Within DFT-PBEsol, BaPbBO3Br (P3) is found to have a lowest Γ-point phonon frequency excluding acoustic modes (imaginary reported as negative) of 50.90 cm^-1, a relative permittivity εr (electronic contribution, averaged over directions) of 3.460, a static refractive index n(0) averaged over directions of 1.860 and a signed birefringence (nε − nω) of -0.022.
Within DFT-PBEsol, PtNiAl2 (I-4m2) is found to have a lowest Γ-point phonon frequency excluding acoustic modes (imaginary reported as negative) of 142.4 cm^-1, a phonon resistivity ρph perpendicular to c at T = 300 K of 8.953 micro-ohm cm, a ρc (phonon-limited, 300 K) of 17.05 micro-ohm cm, an electron-phonon mass enhancement parameter λ of 0.301 and an electron mean free path (EMFP) at 300 K of 15.50 nm.
Within GAM, NaAlS2 (P-4m2) is found to have a lowest Γ-point phonon frequency excluding acoustic modes (imaginary reported as negative) of 118.4 cm^-1, a relative permittivity εr (electronic contribution, averaged over directions) of 3.670, a static refractive index n(0) averaged over directions of 1.916 and a signed birefringence (nε − nω) of -0.138.
Within DFT-PBEsol, stannite Ag2CdGeSe4 (I-42m) is found to have a lowest Γ-point phonon frequency excluding acoustic modes (imaginary reported as negative) of 26.11 cm^-1.
half-Heusler ZrRuTe (+2.4% axial strain in the [111] direction) was studied in N12, where its lowest Γ-point phonon frequency excluding acoustic modes (imaginary reported as negative) equals 178.2 cm^-1.
RbMgAuSe2 (P2/c) was studied in DFT-r2SCAN, where its lowest Γ-point phonon frequency excluding acoustic modes (imaginary reported as negative) equals 29.71 cm^-1, its relative permittivity εr (electronic contribution, averaged over directions) equals 4.661 and its static refractive index n(0) averaged over directions equals 2.159.
ZrCo3Al2 (P4/mmm) was studied in DFT-HSE06, where its lowest Γ-point phonon frequency excluding acoustic modes (imaginary reported as negative) equals 118.3 cm^-1.
Within DFT-HSE06, Zr2Si2TeSe (P4mm) ((110) biaxial strain, ε∥ = +2%, ε⊥ = 0) is found to have a lowest Γ-point phonon frequency excluding acoustic modes (imaginary reported as negative) of 81.44 cm^-1.